compound & space group & functional & volume per atom [A^3/atom] \\
\hline
ZnAlSbSe & R3m & optPBE-vdW & 27.4 \\
CsAsCl₆ & F4̄3m & MS-B86bl & 42.6 \\
Cu₂CdGeTe₄ & P1 & r2SCAN & 29.0 \\
Ca₃N₂ & P6₃/mmc & PBEsol+D3(BJ) & 18.1 \\